tetragonal Zr3Cu2 [No. 139] was studied in mBEEF, where its density of states within about 0.2 eV of the Fermi level equals 0.754 states/eV per atom.